Calculated properties

orthorhombic CoWP (Pnma), r2SCAN-relaxed structure, b < a < c; HSE06 + Boltzmann transport with a constant mean free path (remark: the same calculation in r2SCAN missed its lab check; the mean Hall coefficient's sign depends on the scattering that is assumed; so anisotropic that a polycrystal's value can lie far from the mean); ordinary Hall coefficient for B ∥ a and ωcτ ≪ 1 at 295 K (RH < 0 for electrons) 2.00 ×10⁻¹⁰ m³/C; weak-field ordinary Hall coefficient at 295 K with the magnetic field along the b axis -11.9 ×10⁻¹⁰ m³/C; low-field ordinary Hall coefficient RH at 295 K for B ∥ c -2.23 ×10⁻¹⁰ m³/C; ordinary Hall coefficient R0 in the weak-field limit at 295 K, averaged over directions (negative for electron-like carriers) -4.03 ×10⁻¹⁰ m³/C
low quartz (silicon dioxide), Cr_Si center, charge -2, spin 2, about C2 symmetry, nucleus: Si with 4 O at 1.56 to 1.65 Å, 3.11 Å from the atom with the most spin, mean of 2 alike; PBEsol on HSE06 geometries (remark: the isotropic part lacks core polarization); ²⁹Si a_iso -0.13 MHz; ²⁹Si anisotropic HFCC A_aniso (A∥ = A_iso + 2A_aniso) -0.53 MHz
gaseous SiMeI, name: iodo(methyl)silicon; ωB97M-V//ωB97X-D3(BJ); lowest-energy spin multiplicity 1
F-covered Si(111) with one F adsorbed on each first-layer Si atom, recoil ejection of F from the surface, momentum imparted along the outward normal to the topmost atom, F, held to the surface by 1 F-Si bond, 1.15 nm² surface cell at 0 K; PBEsol on r2SCAN geometries (remark: the same calculation in r2SCAN missed its lab check on differences between elements' cohesive energies); ΔE for removal of neutral F to infinity (all atoms frozen) 6.10 eV